We ran r²SCAN+rVV10 on HgGe<sub>2</sub>Bi<sub>2</sub> in C2/m, #12 and found that its net magnetic moment μ is 0.0 μB/atom.
Experiment gives HfN (Fm-3m) a work function of 3.7 eV. We ran GGA-PBEsol on a (01-18)-oriented HfN surface in R-3m, #166 and found that its electron work function is 2.9 eV.
We ran r²SCAN on IrCoMn<sub>4</sub> in P4/mmm, #123 and found that its highest magnetic moment on any atom is 3.73 Bohr magnetons, its saturation magnetization is 0.05 T, its spin polarization ratio at the Fermi energy (absolute value) is 3 % and its energetic preference for ferromagnetism over the lowest-lying alternative ordering is -229 meV per magnetic atom.
When FeCsO<sub>2</sub> in C2/c, #15 is calculated with r²SCAN+U, the net magnetic moment μ is 0.0 μB/atom.
When Rb<sub>5</sub>CsTe<sub>3</sub> in Pnma, #62 is calculated with GGA-PBEsol, the G-modulus is 5 GPa and the Young's modulus of elasticity is 13 GPa.
When a (3 1 0)-oriented Tc<sub>3</sub>Re surface in Pm-3n, #223 is calculated with GGA-PBEsol, the surface energy is 3.3 J/m^2.
When WGaSi in P6122 is calculated with r²SCAN, the V/N is 14 Å3/atom.
We ran r²SCAN on In2HfO5 in P-1 and found that its volumetric mass density is 8.17 g/cm³, its energy relative to the most stable decomposition products is 64 meV atom⁻¹ and its E<sub>coh</sub> is 5.69 eV per atom.